RPBE gives molybdenum (Mo) [Im-3m] ((112)[-1-11] shear with a fixed superimposed hydrostatic pressure of 4 GPa, other stresses relaxed to their hydrostatic values, stress and strain in excess of the hydrostatic preload) (remark: not checked against measurements) an ideal shear strength (first peak of the true stress) of 15.5 GPa and an engineering shear strain at the peak stress of 17.5 %. DD-RSH-CAM gives Cr on Zr's site in monoclinic ZrO2 [P21/c] (remark: this method missed its lab check on levels) an emission width at 300 K (electron capture at charge 0) of 0.85 eV. HSE06 ΔSCF on r2SCAN+rVV10 geometries predicts that pristine bixbyite-type Y2O3(111) (remark: its lab check passed, but had no case like this; its calibration, in a metal, may not carry over) has a core-level Y 3d5/2 binding energy (interior line, about 4 Å deep, from the vacuum level, calibrated to one measured line) of 160.86 eV. LDA on r2SCAN+rVV10 geometries gives a free-standing (001) slab of antipolar orthorhombic (Pbca) Hf0.5Zr0.5O2 with 6 cation layers (+3% equibiaxial strain, adsorbate-free, plane-by-plane Hf/Zr alternation, hkl relative to a 10.0 × 5.2 × 5.1 Å cell) (remark: not checked against measurements) a surface energy (mean of both faces, relative to the equally strained crystal) of 1.81 J/m², an energy relative to the bulk monoclinic (P21/c) phase without strain of 685.4 meV per cation, an energy of the equally strained crystal that it was cut from relative to the bulk monoclinic (P21/c) phase without strain of 160.0 meV per cation and a magnitude of the difference between its faces' vacuum levels of 0.00 eV. r2SCAN with half a core hole predicts that an O atom (neighbours Zn at 1.88 Å (which has 3 O), Ga at 1.89 Å (4 O), Zn at 2.07 Å (4 O), Zn at 2.09 Å (4 O); 2.21 Å from the defect) at an O vacancy (charge +2; the missing O was bonded to 2 Ga and 3 Zn; nearest metals Zn at 2.1 Å, Ga at 2.2 Å, Zn at 2.4 Å, Zn at 2.4 Å and Ga at 2.8 Å) in InGaZnO4 (amorphous, low density, 5.53 g/cm³) (1 eV smearing, energy calibration from the experimental ZnO peak position) (remark: such values missed their lab check; a learned potential made the glass; includes a lasting rearrangement of the glass) has an onset of the O K-edge absorption (where the cross-section reaches 0.25 Mb) of 532.74 eV, a centroid of the O K-edge absorption (over 528 to 548 eV) of 538.99 eV and a peak energy of the O K-edge absorption (the only peak) of 535.1 eV. r2SCAN+rVV10 gives a surface Si atom (bonded to 3 Co and 3 Si, and to O and C of the adsorbate; 0.2 Å below the adsorbate-free surface's top heavy atom) beside reacted Co2(CO)8 (split into 2 × C4CoO4 (on Co and Si)) on clean CoSi2(111) surface with Si–Co–Si trilayer termination (0.91 nm⁻² coverage) (remark: other products may be lower) a shortest bond length Si-Co of 2.21 Å, a longest bond length Si-Co of 2.33 Å, a shortest bond length Si-Si of 2.50 Å, a longest bond length Si-Si of 2.55 Å, a bond length Si-O (to the adsorbate) of 1.80 Å and a bond length Si-C (to the adsorbate) of 2.12 Å. HISS + transition-state theory with a kT/h prefactor gives a regular Si-Si bond near the SiO2/Si(001) interface (model 2) (1.9 Å into the Si from interface 1, total charge 0, reaction: Si-Si + H2O → Si-OH + H-Si) (remark: one path at one site in one model; not checked against measurements) a log10 of the zero-point-corrected forward rate per second (at 125 °C) of -10.0, a log10 of the zero-point-corrected forward rate per second (at 400 °C) of -0.4, a log10 of the zero-point-corrected reverse rate per second (at 125 °C) of -18.2 and a log10 of the zero-point-corrected reverse rate per second (at 400 °C) of -5.3. B2GP-PLYP-D3(BJ)//ωB97X-D3(BJ) predicts that electron-attachment-induced GeH3 loss from gas-phase Ga(GeH3)Cl2 giving GaCl2⁻ (remark: not checked against measurements) has a thermochemical threshold energy at 0 K of -0.13 eV.